First-principles data

According to PET-OMAD-S+D3(BJ) (machine-learned potential), Al4Se3S (space group P3m1) has a mean atomic volume of 22.5 Å³/atom.